DFT results

According to transition-state theory on HSE06-D3(BJ)//r2SCAN+rVV10, the etch step (*O)2(*SiCl)SiCl + HCl(g) → (*O)(*SiCl)SiCl2 + *OH (HCl breaking the Si-O back bond; O inserted in two of its back bonds) on Cl-Si(100) surface (2×1, 1 Cl on each dimer atom) (simulation cell of 1.18 nm²) (remark: r2SCAN+rVV10 missed its lab check on barriers) has a log10(r/s⁻¹) for barrier crossing per vacant site from the gas at 1 Torr and 25 °C of -20.1, a log10(r/s⁻¹) for barrier crossing per vacant site from the gas at 1 Torr and 250 °C of -10.3, a log10(r/s⁻¹) for barrier crossing per vacant site from the gas at 1 Torr and 600 °C of -5.0, a log10 of the rate constant in s⁻¹ for reaction from the adsorbed state at 25 °C of -14.5 and a log10 of the rate constant in s⁻¹ for reaction from the adsorbed state at 250 °C of -3.9.
At the transition-state theory on HSE06-D3(BJ)//r2SCAN+rVV10 level, the reaction N2(g) → N2* (addition to dangling bonds; one N atom bonds to each site) at two neighbouring top atoms (bare Si and bare Si) on otherwise H-covered 4H-SiC(0001) (0.98 nm² cell) (remark: r2SCAN+rVV10 missed its lab check on barriers; a spin crossing wasn't calculated; its electronic state is in doubt) shows a log10(rate/s⁻¹) per free site from the gas at 1 Torr, 1100 °C of 3.5, a log10(rate/s⁻¹) per free site from the gas at 1 Torr, 1350 °C of 3.6 and a log10(rate/s⁻¹) per free site from the gas at 1 Torr, 1600 °C of 3.7.
According to transition-state theory on ωB97M-V//r2SCAN+rVV10, the ligand transfer F* + TiCl4 → Cl* + TiFCl3, which hands Cl to a top Ga atom (originally bonded to 3 F and 2 O; already with 1 Cl in place of as many F) on fluorinated β-Ga2O3(010) with 11.6 F/nm² (surface area of 1.37 nm² per cell) (remark: r2SCAN+rVV10 missed its lab check on barriers; a higher saddle may lie on the way; a lower path may exist; the surface is metastable, as it has a lower form) has a log10(rate/s⁻¹) per free site, from the gas at 1 Torr and 350 °C of 4.0, a log10 of the rate constant (s⁻¹) from the adsorbed state at 150 °C of 4.4, a log10 of the rate constant (s⁻¹) from the adsorbed state at 250 °C of 5.8 and a log10 of the rate constant (s⁻¹) from the adsorbed state at 350 °C of 6.7.
At the transition-state theory on HSE06-D3(BJ)//r2SCAN+rVV10 level, the ligand transfer F* + SiCl4 → Cl* + SiFCl3, which hands Cl to a top Al atom (originally bonded to 5 F) on amorphous AlF3 (1.39 nm² cell) (remark: r2SCAN+rVV10 missed its lab check on barriers; a higher saddle may lie on the way; one site of one small amorphous model; the barrier may be largely the molecule's release from another site) shows a log10(rate/s⁻¹) per free site, from the gas at 1 Torr and 150 °C of -5.2, a log10(rate/s⁻¹) per free site, from the gas at 1 Torr and 250 °C of -4.1, a log10(rate/s⁻¹) per free site, from the gas at 1 Torr and 350 °C of -3.3, a log10 of the rate constant (s⁻¹) from the adsorbed state at 150 °C of -2.0, a log10 of the rate constant (s⁻¹) from the adsorbed state at 250 °C of 0.6 and a log10 of the rate constant (s⁻¹) from the adsorbed state at 350 °C of 2.4.
At the transition-state theory on RPBE//r2SCAN+rVV10 level, the reaction OH* + EtSH → SEt* + H2O (surface group's replacement) on hydroxylated anatase TiO2(001), with 4.7 terminal OH per nm² (1.28 nm² cell) (remark: not checked against measurements; the barrier may be largely the molecule's release from another site; the products lie above the transition state) shows a log10(rate/s⁻¹) per free site from the gas at 1 Torr, 100 °C of -16.6, a log10(rate/s⁻¹) per free site from the gas at 1 Torr, 200 °C of -12.9, a log10(rate/s⁻¹) per free site from the gas at 1 Torr, 300 °C of -10.5 and a log10(rate/s⁻¹) per free site from the gas at 1 Torr, 400 °C of -8.7.
According to transition-state theory on r2SCAN+rVV10, the etch step *Al + *OH + HCl(g) → *Al-Cl + H2O(g) (HCl turning OH into H2O) on AlN(10-10) facet whose top Al atoms each carry one OH and whose top N atoms each carry one H (simulation cell of 0.93 nm²) (remark: not checked against measurements; a higher saddle may lie on the way; the saddle covers only a later part of the step; the surface is metastable, as it has a lower form) has a log10(r/s⁻¹) for barrier crossing per vacant site from the gas at 1 Torr and 25 °C of 1.9, a log10(r/s⁻¹) for barrier crossing per vacant site from the gas at 1 Torr and 250 °C of 1.8, a log10(r/s⁻¹) for barrier crossing per vacant site from the gas at 1 Torr and 600 °C of 1.9, a decadic logarithm of the rate coefficient in s⁻¹ for passage over the barrier from the path's initial configuration at 25 °C of 1.0, a decadic logarithm of the rate coefficient in s⁻¹ for passage over the barrier from the path's initial configuration at 250 °C of 6.1 and a decadic logarithm of the rate coefficient in s⁻¹ for passage over the barrier from the path's initial configuration at 600 °C of 8.8.
According to transition-state theory on HSE06-D3(BJ)//r2SCAN+rVV10 with a CCSD(T) cluster correction, the etch step (*O)3SiH + HCl(g) → (*O)2SiHCl + *OH (HCl breaking the Si-O back bond) on α-cristobalite SiO2(101) with 4.9 Si-H per nm² (simulation cell of 1.63 nm²) (remark: r2SCAN+rVV10 missed its lab check on barriers) has a log10(r/s⁻¹) for barrier crossing per vacant site from the gas at 1 Torr and 25 °C of -20.4, a log10(r/s⁻¹) for barrier crossing per vacant site from the gas at 1 Torr and 250 °C of -10.7, a log10(r/s⁻¹) for barrier crossing per vacant site from the gas at 1 Torr and 600 °C of -5.4, a log10 of the rate constant in s⁻¹ for reaction from the adsorbed state at 25 °C of -14.8 and a log10 of the rate constant in s⁻¹ for reaction from the adsorbed state at 250 °C of -3.6.
At the transition-state theory on rev-vdW-DF2//r2SCAN+rVV10 level, the etch step (*N)3Si(NH2) + H2O(g) → (*N)3Si(OH) + NH3(g) (H2O replacing NH2) on amorphous Si3N4 functionalized with NH2 (4.3/nm²) and NH (4.3/nm²) (reaction site: Si, initial bonds to N: 1.72, 1.75, 1.77 and 1.77 Å, bond broken: 1.72 Å, cell area: 1.16 nm²) (remark: r2SCAN+rVV10 missed its lab check on barriers; its edge-sharing tetrahedra may be unusually reactive; one patch of a glass that a learned potential made; one site of one small amorphous model; the surface is metastable, as it has a lower form) shows a log10(r/s⁻¹) for barrier crossing per vacant site from the gas at 1 Torr and 25 °C of -12.5, a log10(r/s⁻¹) for barrier crossing per vacant site from the gas at 1 Torr and 250 °C of -6.6, a log10(r/s⁻¹) for barrier crossing per vacant site from the gas at 1 Torr and 600 °C of -3.3, a log10 of the rate constant in s⁻¹ for reaction from the adsorbed state at 25 °C of -12.4, a log10 of the rate constant in s⁻¹ for reaction from the adsorbed state at 250 °C of -2.1 and a log10 of the rate constant in s⁻¹ for reaction from the adsorbed state at 600 °C of 3.4.